DFT results

monoclinic ZrO2 (space group P21/c), Nb on Zr's site next to a vacancy of O, charge -2, spin 1/2, on the O site with 4 Zr at a mean 2.21 Å, about C1 symmetry, nucleus: Nb with 6 O at 2.07 to 2.36 Å, part of the defect and with the most spin; PBEsol on HSE06 geometries (remark: not checked against measurements); ⁹³Nb NQCC -18.9 MHz